Formula, Space group, Case, Functional, Result
tetragonal strontium titanate, "I4/mcm, No. 140", "Zr_Ti defect, 1-in-8 replacement", PET-OMat-S (machine-learned potential), ΔE_sub -0.68 eV
rhombohedral Li1 Na1 Nb2 O6, "R3, No. 146", "N_O defect (3-fold site), dopant: N, 16.7%", GGA-PBEsol, net spin magnetization integrated over the cell 1 μB; highest spin magnetic moment among all atomic sites 0.502 μB